Calculated properties

With AM05, we obtain for Fr₂AuScBr₂Cl₄ [I4/mmm, no. 139] an electron band mass of 0.53 m_0.